Computed values

Calculations on MgPbF₆ in P4/mmm, tetragonal (pressure: 4.5 GPa) with PW91 yield a DOS near EF (about ±0.2 eV) of 0.302 states/eV per atom.
Calculations on ZrMoSe₃Te in P3m1, trigonal with rev-vdW-DF2 yield a heat of formation of -0.75 eV per atom.